Calculated properties

optB88-vdW//rev-vdW-DF2 gives a layer of adsorbed CH on Al-terminated D0₂₃-ZrAl3(110) (1.47 nm² of surface per periodic cell) (remark: not checked against measurements) a mean formation energy per adsorbate (0.7 per nm², against CH4(g) and H2(g)) of 0.99 eV, a mean formation energy per adsorbate (4.1 per nm², against CH4(g) and H2(g)) of 1.24 eV, a mean formation energy per adsorbate (6.1 per nm², against CH4(g) and H2(g)) of 1.30 eV and a mean formation energy per adsorbate (8.2 per nm², against CH4(g) and H2(g)) of 1.36 eV. RPBE//rev-vdW-DF2 gives N-covered Ti5Si3(0001) surface with Si/Ti termination (atomic N adlayer) (1.44 nm² of surface per periodic cell) (remark: not checked against measurements; the surface itself rearranges; the program warned about an electronic state) a mean formation energy per adsorbate (6.3 per nm², against N2(g)) of -1.81 eV, a mean formation energy per adsorbate (9.0 per nm², against N2(g)) of -1.45 eV and a mean formation energy per adsorbate (12.5 per nm², against N2(g)) of -1.21 eV. r2SCAN+rVV10//rev-vdW-DF2 predicts that an overlayer of NH2 on Al-terminated Ni2Al3(10-11) (1.21 nm² of surface per periodic cell) (remark: not checked against measurements) has a mean formation energy per adsorbate (0.8 per nm², against NH3(g) and H2(g)) of -1.73 eV, a mean formation energy per adsorbate (4.1 per nm², against NH3(g) and H2(g)) of -1.41 eV, a mean formation energy per adsorbate (5.8 per nm², against NH3(g) and H2(g)) of -1.25 eV, a mean formation energy per adsorbate (8.3 per nm², against NH3(g) and H2(g)) of -1.15 eV and a mean formation energy per adsorbate (9.9 per nm², against NH3(g) and H2(g)) of -1.06 eV. RPBE//rev-vdW-DF2 gives F atoms adsorbed on the η2-phase CuAl (001) surface, Al/Cu-terminated, in the b < c < a cell setting (1.23 nm² of surface per periodic cell) (remark: not checked against measurements) a mean formation energy per adsorbate (0.8 per nm², against F2(g)) of -4.42 eV, a mean formation energy per adsorbate (2.4 per nm², against F2(g)) of -4.34 eV and a mean formation energy per adsorbate (4.1 per nm², against F2(g)) of -4.26 eV. rev-vdW-DF2 gives an overlayer of CH3O on Al-terminated NiAl(100) (1.0 nm² of surface per periodic cell) (remark: not checked against measurements; the surface itself rearranges; at best metastable in rev-vdW-DF2; may be far too high, as forms that rebuild the surface were set aside) a mean formation energy per adsorbate (13.1 per nm², against CH4(g), H2O(g) and H2(g)) of 0.32 eV. rev-vdW-DF2 predicts that HCOO/Rh(100) (1.16 nm² of surface per periodic cell) has a mean formation energy per adsorbate (0.9 per nm², against H2O(g), CH4(g) and H2(g)) of 1.02 eV, a mean formation energy per adsorbate (2.6 per nm², against H2O(g), CH4(g) and H2(g)) of 1.00 eV, a mean formation energy per adsorbate (4.3 per nm², against H2O(g), CH4(g) and H2(g)) of 0.98 eV, a mean formation energy per adsorbate (5.2 per nm², against H2O(g), CH4(g) and H2(g)) of 0.98 eV, a mean formation energy per adsorbate (6.9 per nm², against H2O(g), CH4(g) and H2(g)) of 1.01 eV and a mean formation energy per adsorbate (7.7 per nm², against H2O(g), CH4(g) and H2(g)) of 1.29 eV. optB88-vdW//rev-vdW-DF2 predicts that an adlayer of MoCp on Si-terminated Mo5Si3(110) (1.68 nm² cell) (remark: not checked against measurements; a forced packing, past saturation) has a mean formation energy per adsorbate (6.0 per nm², against Mo(s), CH4(g) and H2(g)) of 6.48 eV. optB88-vdW//rev-vdW-DF2 predicts that an adlayer of NH2 on Al/Cu-terminated θ-CuAl2(101) (1.41 nm² cell) (remark: not checked against measurements; at best metastable in rev-vdW-DF2; may be far too high, as forms that rebuild the surface were set aside) has a mean formation energy per adsorbate (11.4 per nm², against NH3(g) and H2(g)) of -0.64 eV and a mean formation energy per adsorbate (12.8 per nm², against NH3(g) and H2(g)) of -0.48 eV.